{"formula": "CaRhSi", "sg": "P4/nmm", "xc": "GAM", "formation energy from the elements [eV atom⁻¹]": -0.6}